First-principles data

[HSE06 on r²SCAN geometries] amorphous In-Ga-Zn oxide (In:Ga:Zn = 4:2:3), In atom (bonded to 6 O; 3.75 Å from the defect) at interstitial H (charge -1; as H on metal; nearest metals Zn at 1.6 Å, In at 1.9 Å, In at 2.4 Å, In at 3.1 Å and In at 3.2 Å) (remark: such values missed their lab check, which had only other elements; a learned potential made the glass; usually not the lowest form at this charge; includes a lasting rearrangement of the glass): ¹¹⁵In NMR quadrupolar coupling parameter C_Q = -198 MHz
[rev-vdW-DF2//r²SCAN+rVV10] Si(110) surface with its remaining dangling bonds terminated by H, reaction H2Se(g) → SeH* + H* (dissociative adsorption) at two bonded surface atoms (bare Si and bare Si), 1.25 nm² cell (remark: not checked against measurements): binding energy before reaction (negative if bound) = -0.78 eV, product energy referenced to the separated reactants = -2.63 eV
[r2SCAN] (010)-oriented monoclinic HfO2 between two (001)-oriented TiN electrodes, Ti atom (bonded to 1 O at 2.07 Å and 5 N at 2.08 to 2.14 Å; bonded to the added O; in the electrode's outer plane) at interstitial O (2.1 Å into the monoclinic HfO2(010) from the electrode's outer plane) in a stack (remark: one small model of the interface; the stack has a lower, rebuilt form; includes a wider rearrangement of the stack; atoms move off their sites): net atomic charge of Ti from Bader analysis of the ground state = 1.94 e
[PBE0-D3(BJ)//ωB97X-D3(BJ)] the gas-phase ion-pair formation e⁻ + Mo(C6H6)(CO)3 → Mo(CO)3⁻ + C6H6⁺ + e⁻ (remark: not checked against measurements): thermochemical onset at 0 K = 10.34 eV
[ωB97X-D3(BJ)] gaseous HfCpF, name: (cyclopentadienyl)fluorohafnium: smallest hafnium–carbon internuclear separation (central atom to ligand) = 2.507 Å, center-to-ligand d_max(Hf–C) = 2.539 Å, R_Hf–F = 1.926 Å, ∠Cp–Hf–F = 179 degrees
[r²SCAN-D4//ωB97X-D3(BJ)] gaseous SrF2, name: strontium difluoride (remark: not checked against measurements): vertical ionization energy = 10.49 eV, adiabatic ionization potential = 10.01 eV, vertical electron affinity (VEA) = 0.67 eV, electron affinity E(optimized neutral) − E(optimized anion) = 0.74 eV, anion VDE = 0.85 eV
[rev-vdW-DF2] hydroxylated monoclinic HfO2(-111) slab carrying 2.3 bridging and 2.3 terminal OH groups per square nanometer, band of the bend of OH bonded to two Hf (the 3rd highest in wavenumber of 4 such; one mode per cell) at the reacting site after the step O-H* + WF6 → O-WF5* + HF, 1.3 nm² cell (remark: such values missed their lab check in r2SCAN+rVV10; the product may have lower forms; less sure, as it couples to atoms that were held): harmonic frequency ω = 753 cm^-1
[RPBE] O at the asymmetric 31° grain boundary (-5 -3 4)/(-3 2 1) in θ-CuAl2, lowest arrangement found, 1.81 solute atoms per nm² (remark: not checked against measurements): mean energy change per solute atom on segregation from its lowest-energy site in bulk CuAl2 (negative if trapped) = -0.25 eV